When the etch step (*Si)3Si(NH2) + HCl(g) → (*Si)2SiCl(NH2) + *SiH (HCl breaking the Si-Si back bond) on Si(111) with a single hydrogen atom chemisorbed on each first-layer silicon atom (1.15 nm² surface cell) is calculated with rev-vdW-DF2//r²SCAN+rVV10 (remark: not checked against measurements), the reactant adsorption energy (negative if bound) is -0.36 eV and the product energy relative to the separated reactants is 0.06 eV. When the reaction N-HfCl3* + N2H4 → N-HfCl2(NHNH2)* + HCl (co-reactant's ligand exchange; following N-H* + HfCl4 → N-HfCl3* + HCl; the grafted Hf is bonded to one N and three NH2 of the surface) on (0001) surface of β-Si$_{3}$N$_{4}$ covered by 6.0 NH$_{2}$ and 6.0 NH per nm² (1.50 nm² surface cell) is calculated with HSE06-D3(BJ)//r²SCAN+rVV10 (remark: not checked against measurements), the adsorption energy before reaction (negative if bound) is -0.70 eV, the E(separated products) − E(separated reactants) is 1.00 eV, the best-site reaction energy including product desorption, from separated reactants to separated products (best of the sites found) is 0.96 eV, the energy change from separated reactants to products still adsorbed on the surface is 0.25 eV and the desorption energy of the gaseous product is 0.75 eV. When the reaction O-H* + InMe3 → O-InMe2* + CH4 (first ligand exchange) on hydroxylated anatase TiO$_{2}$(001) with 4.7 terminal OH/nm² (1.28 nm² surface cell) is calculated with ωB97M-V//r²SCAN+rVV10 (remark: not checked against measurements), the adsorption energy before reaction (negative if bound) is -0.96 eV and the best-site reaction energy including product desorption, from separated reactants to separated products (best of the sites found) is -2.27 eV. When the ligand transfer F* + In(CH3)3 → CH3* + InF(CH3)2, which hands CH3 to a top Zn atom (originally bonded to 4 F and 1 O) on fluorinated w-ZnO(10-10) (11.9 F/nm²) (1.34 nm² surface cell) is calculated with HSE06-D3(BJ)//r²SCAN+rVV10 (remark: not checked against measurements; the surface is metastable, as it has a lower form), the adsorption energy before reaction (negative if bound) is -0.87 eV, the energy of reaction between the separated reactants and the separated products is 0.32 eV, the reaction energy with products still adsorbed, relative to the separated reactants is -1.22 eV, the product desorption energy is 1.55 eV and the reaction energy from the separated reactants to the separated products, in the surface's lowest form found is 0.23 eV. We ran HSE06-D3(BJ)//r²SCAN+rVV10 on the reaction PH3(g) + H* → PH2* + H2(g) (exchange with a surface group; the two bonds swap partners) at a surface Ge atom next to Ge on H-covered Si(001)-2×1 (2.36 nm² cell) (remark: not checked against measurements) and found that its adsorption energy before reaction (negative if bound) is -0.30 eV, its E(separated products) − E(separated reactants) is -0.38 eV, its energy change from separated reactants to products still adsorbed on the surface is -0.44 eV and its desorption energy of the gaseous product is 0.06 eV. When the reaction H(g) + SiH2Cl* → SiH2* + HCl(g) (abstraction by a radical) at a surface C atom at a step's edge on otherwise hydrogen-covered (0001) face of 4H-SiC with bilayer steps (next to an H-covered C atom, in-plane cell area 2.62 nm²) is calculated with r²SCAN+rVV10 (remark: not checked against measurements), the adsorption energy before reaction (negative if bound) is -0.13 eV. We ran RPBE//r²SCAN+rVV10 on the etch step *AlCl + HCl(g) → *AlCl-Cl + H (on 1 N) (HCl splitting its H-Cl bond; once the site has reacted with 1 HCl) on bare (10-10)-oriented AlN substrate (0.93 nm² surface cell) (remark: not checked against measurements) and found that its reactant adsorption energy (negative if bound) is -0.39 eV. We ran rev-vdW-DF2//r²SCAN+rVV10 on the reaction GeH4(g) → GeH3* + H* (dissociative adsorption; GeH3 goes to the Sn atom and H to the Ge atom) at the two atoms of one dimer (bare Ge and bare Sn) on clean Ge(001)-2×1 (2.56 nm² cell) (remark: not checked against measurements) and found that its adsorption energy before reaction (negative if bound) is -0.29 eV and its reaction energy relative to the separated reactants, product at the best site found is -1.04 eV. We ran ωB97M-V//r²SCAN+rVV10 with a CCSD(T) cluster correction on the etch step (*O)2SiF2 + HF(g) → (*O)SiF3 + *OH (HF breaking the Si-O back bond, with a neighbouring group of the surface as the proton's relay) on hydroxylated α-quartz SiO$_{2}$(0001) with 9.7 geminal silanols per nm² (1.44 nm² surface cell) (remark: not checked against measurements) and found that its adsorption energy before reaction (negative if bound) is -0.45 eV and its reaction energy relative to the separated reactants is 0.02 eV. We ran RPBE//r²SCAN+rVV10 on the reaction C2H4(g) → C2H4* (addition to dangling bonds; one C atom bonds to the bare site) at a bare C atom on otherwise H-covered diamond(111) (a neighbouring C bears H, 0.88 nm² cell) (remark: not checked against measurements) and found that its adsorption energy before reaction (negative if bound) is 0.14 eV and its reaction energy from separated reactants to product is 0.33 eV. When the reaction SiH2Cl2(g) → SiHCl2* + H* (dissociative adsorption) at the two atoms of one dimer (bare Si and bare Si) on clean Si(001)-2×1, with one As atom just under the site (2.36 nm² cell) is calculated with rev-vdW-DF2//r²SCAN+rVV10 (remark: not checked against measurements), the adsorption energy before reaction (negative if bound) is -0.33 eV, the reaction energy from separated reactants to product is -1.97 eV and the reaction energy relative to the separated reactants, product at the best site found is -2.04 eV. We ran RPBE//r²SCAN+rVV10 on the reaction N-GaMe2* + NH3 → N-GaMe(NH2)* + CH4 (co-reactant's ligand exchange; following N-H* + GaMe3 → N-GaMe2* + CH4; the grafted Ga is bonded to one N and one NH2 of the surface) on GaN(10-10) with NH$_{2}$ on every surface Ga and H on every surface N, one per atom (0.99 nm² surface cell) (remark: not checked against measurements) and found that its adsorption energy before reaction (negative if bound) is -0.08 eV, its E(separated products) − E(separated reactants) is -0.54 eV, its best-site reaction energy including product desorption, from separated reactants to separated products (best of the sites found) is -0.71 eV, its energy change from separated reactants to products still adsorbed on the surface is -0.36 eV and its desorption energy of the gaseous product is -0.18 eV. When the ligand transfer F* + Hacac → acac* + HF, which hands acac to a top Ga atom (originally bonded to 5 F) on GaF$_{3}$(01-12) (5-fold-coordinated site) (2.01 nm² surface cell) is calculated with rev-vdW-DF2//r²SCAN+rVV10 (remark: not checked against measurements), the adsorption energy before reaction (negative if bound) is -1.90 eV, the energy of reaction between the separated reactants and the separated products is -0.87 eV and the reaction energy from the separated reactants to the separated products, in the surface's lowest form found is -1.01 eV. We ran rev-vdW-DF2//r²SCAN+rVV10 on the reaction O-H* + HfCl4 → O-HfCl3* + HCl (first ligand exchange) on hydroxylated rutile SnO$_{2}$ (110) surface with terminal and bridging OH densities of 4.7 and 4.7 nm⁻² respectively (1.29 nm² surface cell) (remark: not checked against measurements; a more strongly bound state lies off this path; sensitive to the slab's thickness) and found that its adsorption energy before reaction (negative if bound) is -1.29 eV. When the etch step (*Ge)3GeCl + MeOH(g) → (*Ge)3Ge(OCH3) + HCl(g) (MeOH replacing Cl) on Ge(111) with a single chlorine atom chemisorbed on each first-layer germanium atom (1.25 nm² surface cell) is calculated with rev-vdW-DF2//r²SCAN+rVV10 (remark: not checked against measurements), the reactant adsorption energy (negative if bound) is -0.18 eV, the net energy change from isolated reactants to isolated products is 0.42 eV, the relative energy of the adsorbed product state (separated reactants = 0) is 0.26 eV and the desorption energy of the gas-phase product is 0.16 eV. We ran r²SCAN+rVV10 on the ligand transfer F* + TiCl4 → Cl* + TiFCl3, which hands Cl to a top Hf atom (originally bonded to 6 F) on HfF4(100) (1.52 nm² cell) (remark: not checked against measurements) and found that its adsorption energy before reaction (negative if bound) is -1.04 eV, its energy of reaction between the separated reactants and the separated products is 0.02 eV, its reaction energy with products still adsorbed, relative to the separated reactants is -0.68 eV and its product desorption energy is 0.70 eV. We ran RPBE//r²SCAN+rVV10 on the reaction SiH4(g) → SiH3* + H* (dissociative adsorption; SiH3 goes to the Si atom and H to the Ga atom) at the two atoms of one dimer (bare Si and bare Ga) on unpassivated, adsorbate-free Si(001) surface, 2×1 (2.36 nm² surface cell) (remark: not checked against measurements) and found that its adsorption energy before reaction (negative if bound) is 0.15 eV and its reaction energy from separated reactants to product is -0.80 eV. We ran r²SCAN+rVV10 on the reaction O-H* + Hf(MeCp)2Me(OMe) → O-Hf(MeCp)2(OMe)* + CH4 (first ligand exchange) on α-phase Al$_{2}$O$_{3}$(0001) surface after hydroxylation, with an areal density of bridging OH of 15.3 nm⁻² (1.37 nm² surface cell) (remark: not checked against measurements) and found that its adsorption energy before reaction (negative if bound) is -0.98 eV, its E(separated products) − E(separated reactants) is -1.21 eV, its best-site reaction energy including product desorption, from separated reactants to separated products (best of the sites found) is -1.95 eV, its energy change from separated reactants to products still adsorbed on the surface is -1.45 eV and its desorption energy of the gaseous product is 0.24 eV. We ran rev-vdW-DF2//r²SCAN+rVV10 on the ligand transfer F* + Si(CH3)4 → CH3* + SiF(CH3)3, which hands CH3 to a top Y atom (originally bonded to 3 O and 3 F) on fluorinated (111) surface of cubic bixbyite Y$_{2}$O$_{3}$, 3.1 F atoms/nm² (1.94 nm² surface cell) (remark: not checked against measurements) and found that its adsorption energy before reaction (negative if bound) is -0.38 eV, its energy of reaction between the separated reactants and the separated products is 1.39 eV, its reaction energy with products still adsorbed, relative to the separated reactants is 0.50 eV and its product desorption energy is 0.89 eV. When the reaction O-Hf(NMe2)3* + H2O → O-Hf(NMe2)2(OH)* + HNMe2 (co-reactant's ligand exchange; following O-H* + Hf(NMe2)4 → O-Hf(NMe2)3* + HNMe2; the grafted Hf is bonded to two O of the surface) on hydroxylated monoclinic HfO2(-111), with 2.3 terminal OH and 2.3 bridging OH per nm² (1.31 nm² cell) is calculated with r²SCAN+rVV10 (remark: not checked against measurements), the adsorption energy before reaction (negative if bound) is -1.36 eV, the E(separated products) − E(separated reactants) is -0.71 eV, the energy change from separated reactants to products still adsorbed on the surface is -0.94 eV and the desorption energy of the gaseous product is 0.23 eV. We ran RPBE//r²SCAN+rVV10 on the reaction Ti(NMe2)4 → Ti(NMe2)3* + NMe2* (dissociative adsorption) on clean (0001) surface of Ru (1.01 nm² surface cell) (remark: not checked against measurements) and found that its adsorption energy before reaction (negative if bound) is 0.55 eV, its reaction energy from separated reactants to product is 1.15 eV and its reaction energy relative to the separated reactants, product at the best site found is 0.21 eV. When the reaction O-HfCl3* + H2O → O-HfCl2(OH)* + HCl (co-reactant's ligand exchange; following O-H* + HfCl4 → O-HfCl3* + HCl; the grafted Hf is bonded to two O and one OH of the surface) on amorphous Ta$_{2}$O$_{5}$ with 4.7 OH/nm² (1.27 nm² surface cell) is calculated with rev-vdW-DF2//r²SCAN+rVV10 (remark: not checked against measurements; one patch of a glass that a learned potential made), the adsorption energy before reaction (negative if bound) is -0.80 eV and the best-site reaction energy including product desorption, from separated reactants to separated products (best of the sites found) is 0.10 eV.